Simulation summary

Crystal, Space group, Case, Functional, Remark, Result
molybdenum monocarbide, No. 187, "vacancy-mediated migration of Al, at a Mo lattice site with a paired Mo vacancy, rich limits bounded by the pure elements or by spontaneously forming vacancies, no competing compounds included", r²SCAN, this method missed its lab check; diffusion in real samples may be far faster, diffusion activation energy at the equilibrium vacancy concentration under Mo-rich conditions 8.04 eV; diffusion activation energy at the equilibrium vacancy concentration under C-rich conditions 7.62 eV
nickel monosilicide, No. 62, "vacancy-mediated migration of Ti, substitutional on the Ni site, paired with a Ni vacancy, b < a < c setting, chemical potentials limited by the elemental phases or spontaneous vacancy formation, competing compounds neglected", optB86b-vdW on r²SCAN geometries, the same calculation in r2SCAN missed its lab check; an upper bound; diffusion in real samples may be far faster, diffusion activation energy at the equilibrium vacancy concentration under Ni-rich conditions 3.81 eV; diffusion activation energy at the equilibrium vacancy concentration under Si-rich conditions 2.83 eV
ruthenium monoaluminide, No. 221, "vacancy-mediated migration of Li, at a Ru lattice site with a paired Ru vacancy, rich limits bounded by the pure elements or by spontaneously forming vacancies, no competing compounds included", optB86b-vdW on r²SCAN geometries, the same calculation in r2SCAN missed its lab check; an upper bound; diffusion in real samples may be far faster, diffusion activation energy at the equilibrium vacancy concentration under Ru-rich conditions 3.70 eV; diffusion activation energy at the equilibrium vacancy concentration under Al-rich conditions 2.45 eV
titanium carbosilicide, No. 194, "vacancy-mediated Si self-diffusion, host-atom diffusion", r²SCAN, this method missed its lab check; diffusion in real samples may be far faster, equilibrium-vacancy diffusion activation energy with μ_Si set to bulk Si 2.67 eV
tungsten monocarbide, No. 187, "vacancy-mediated migration of Si, at a C lattice site with a paired C vacancy, rich limits bounded by the pure elements or by spontaneously forming vacancies, no competing compounds included", optB86b-vdW on r²SCAN geometries, the same calculation in r2SCAN missed its lab check; diffusion in real samples may be far faster, diffusion activation energy at the equilibrium vacancy concentration under W-rich conditions 5.31 eV; diffusion activation energy at the equilibrium vacancy concentration under C-rich conditions 5.80 eV
elemental ruthenium, No. 194, "vacancy-mediated migration of Co, on the Ru sublattice, in a pair with one Ru vacancy", optB86b-vdW on r²SCAN geometries, the same calculation in r2SCAN missed its lab check on differences between solutes, activation energy of diffusion with equilibrium vacancies 4.86 eV; extrinsic diffusion activation energy (fixed vacancy concentration) 1.92 eV
rhenium, No. 194, "vacancy-mediated migration of Ni, on the Re sublattice, in a pair with one Re vacancy", PBEsol on r²SCAN geometries, the same calculation in r2SCAN missed its lab check on differences between solutes, activation energy of diffusion with equilibrium vacancies 5.34 eV; extrinsic diffusion activation energy (fixed vacancy concentration) 1.85 eV
TaSi2, P6222, "Pt migration by the vacancy mechanism, on Ta's site, paired with a vacancy of Ta, rich limits set by the pure elements or spontaneous vacancies, ignoring other compounds", r²SCAN, this method missed its lab check; an upper bound; diffusion in real samples may be far faster, diffusion activation energy at the equilibrium vacancy concentration under Ta-rich conditions 8.82 eV; diffusion activation energy at the equilibrium vacancy concentration under Si-rich conditions 7.44 eV
Ti5Si3, P63/mcm, "Ni migration by the vacancy mechanism, on Ti's site, paired with a vacancy of Ti, rich limits set by the pure elements or spontaneous vacancies, ignoring other compounds", optB86b-vdW on r²SCAN geometries, the same calculation in r2SCAN missed its lab check; a lower electronic state may exist; diffusion in real samples may be far faster, diffusion activation energy at the equilibrium vacancy concentration under Ti-rich conditions 5.16 eV; diffusion activation energy at the equilibrium vacancy concentration under Si-rich conditions 3.92 eV
moly disilicide, No. 139, "vacancy-mediated migration of Ag, at a Mo lattice site with a paired Mo vacancy, rich limits bounded by the pure elements or by spontaneously forming vacancies, no competing compounds included", r²SCAN, this method missed its lab check; may not be converged with the cell's size; an upper bound; diffusion in real samples may be far faster, diffusion activation energy at the equilibrium vacancy concentration under Mo-rich conditions 10.09 eV; diffusion activation energy at the equilibrium vacancy concentration under Si-rich conditions 8.68 eV
titanium(IV) carbide, No. 225, "vacancy-mediated migration of Co, at a Ti lattice site with a paired Ti vacancy, rich limits bounded by the pure elements or by spontaneously forming vacancies, no competing compounds included", optB86b-vdW on r²SCAN geometries, the same calculation in r2SCAN missed its lab check; an upper bound; a lower path may be missing; diffusion in real samples may be far faster, diffusion activation energy at the equilibrium vacancy concentration under Ti-rich conditions 9.76 eV; diffusion activation energy at the equilibrium vacancy concentration under C-rich conditions 8.90 eV
NiAl, Pm-3m, "W migration by the vacancy mechanism, on Al's site, paired with a vacancy of Al, rich limits set by the pure elements or spontaneous vacancies, ignoring other compounds", optB86b-vdW on r²SCAN geometries, the same calculation in r2SCAN missed its lab check; diffusion in real samples may be far faster, diffusion activation energy at the equilibrium vacancy concentration under Ni-rich conditions 2.98 eV; diffusion activation energy at the equilibrium vacancy concentration under Al-rich conditions 4.05 eV
TiAl3, I4/mmm, "Al migration by the vacancy mechanism, self-diffusion, rich limits set by the pure elements or spontaneous vacancies, ignoring other compounds", r²SCAN, this method missed its lab check; an upper bound; diffusion in real samples may be far faster, diffusion activation energy at the equilibrium vacancy concentration under Ti-rich conditions 2.89 eV; diffusion activation energy at the equilibrium vacancy concentration under Al-rich conditions 3.47 eV
Mo2C, Pbcn, "W migration by the vacancy mechanism, on Mo's site, paired with a vacancy of Mo, axes a < c < b, rich limits set by the pure elements or spontaneous vacancies, ignoring other compounds", optB86b-vdW on r²SCAN geometries, the same calculation in r2SCAN missed its lab check; diffusion in real samples may be far faster, diffusion activation energy at the equilibrium vacancy concentration under Mo-rich conditions 5.43 eV; diffusion activation energy at the equilibrium vacancy concentration under C-rich conditions 5.15 eV
Ti2CN, I41/amd, "Ag migration by the vacancy mechanism, an ordered alloy, on Ti's site, paired with a vacancy of Ti", RPBE on r²SCAN geometries, the same calculation in r2SCAN missed its lab check; diffusion in real samples may be far faster, equilibrium-vacancy diffusion activation energy with μ_Ti set to bulk Ti 8.49 eV
titanium(III) nitride, No. 225, "vacancy-mediated migration of Si, at a Ti lattice site with a paired Ti vacancy, rich limits bounded by the pure elements or by spontaneously forming vacancies, no competing compounds included", PBEsol on r²SCAN geometries, the same calculation in r2SCAN missed its lab check; diffusion in real samples may be far faster, diffusion activation energy at the equilibrium vacancy concentration under Ti-rich conditions 6.04 eV; diffusion activation energy at the equilibrium vacancy concentration under N-rich conditions 3.50 eV